Q: What does hybrid DFT (HSE06) give for C12H14N2O7S (space group P-1, #2)?
A: The calculated band gap is 3.31 eV.

Task: estimate the hybrid DFT (HSE06) result for C8H12Br4 (space group P2_1/c, #14).
Answer: calculated band gap 5.87 eV

Q: What does hybrid DFT (HSE06) give for BeRb2Cs2Sb2 (space group R-3m, #166)?
A: The calculated band gap is 1.53 eV.

Task: estimate the hybrid DFT (HSE06) result for RbAsPo2 (space group R-3m, #166).
Answer: calculated band gap 0.39 eV

Task: estimate the r2SCAN+rVV10 result for VP5O15 (space group Pc, #7).
Answer: calculated band gap 0.60 eV

Task: estimate the DFT (r2SCAN) result for CdAg3F6 (space group P2_1/c, #14).
Answer: calculated band gap 0.34 eV

Q: What does hybrid DFT (HSE06) give for SrCa2BiN (space group P4/mmm)?
A: The calculated band gap is 0.83 eV.

Task: estimate the r2SCAN+rVV10 result for AgYSrSe3 (space group P2_1/m, #11).
Answer: calculated band gap 1.21 eV

Q: What does hybrid DFT (HSE06) give for AgYSe2 (space group P2_12_12_1, #19)?
A: The calculated band gap is 2.05 eV.

Q: What does hybrid DFT (HSE06) give for C12H6N2S3 (space group P-1, #2)?
A: The calculated band gap is 2.69 eV.

Task: estimate the r2SCAN+U result for CoLa3O7 (space group Cmcm, #63).
Answer: calculated band gap 0.00 eV

Task: estimate the hybrid DFT (HSE06) result for TiCuS3 (space group Pnma, #62).
Answer: calculated band gap 0.00 eV

Task: estimate the hybrid DFT (HSE06) result for FrKN4 (space group I41/amd).
Answer: calculated band gap 0.00 eV

Q: What does hybrid DFT (HSE06) give for ordered Sc3Se0.5S1.5 (space group P2_1/m, #11)?
A: The calculated band gap is 0.00 eV.

Q: What does DFT (r2SCAN) give for InNbTa2 (space group P4/mmm, #123)?
A: The calculated band gap is 0.00 eV.

Task: estimate the hybrid DFT (HSE06) result for RuFe4W (space group F-43m, #216).
Answer: calculated band gap 0.00 eV

Task: estimate the DFT (r2SCAN) result for Rh3HfSc2 (space group Cmmm, #65).
Answer: calculated band gap 0.00 eV

Task: estimate the hybrid DFT (HSE06) result for BaSmCuO5B (space group P4bm, #100) (remark: 4f levels left out).
Answer: calculated band gap 2.88 eV

Task: estimate the hybrid DFT (HSE06) result for Mn3MgI8 (space group R-3m, #166).
Answer: calculated band gap 3.39 eV

Q: What does hybrid DFT (HSE06) give for K2MgZr2S6 (space group C2/m)?
A: The calculated band gap is 2.48 eV.

Q: What does hybrid DFT (HSE06) give for BeZnSe2 (space group I-42d, #122)?
A: The calculated band gap is 3.61 eV.

Task: estimate the GW (G0W0@r2SCAN) result for Zn4B6O12S (space group I-43m, #217).
Answer: calculated band gap 7.55 eV

Q: What does hybrid DFT (HSE06) give for TaFeLi4O6 (space group C2, #5)?
A: The calculated band gap is 3.86 eV.

Q: What does r2SCAN+rVV10 give for Sn2AsSe (space group R-3m)?
A: The calculated band gap is 0.00 eV.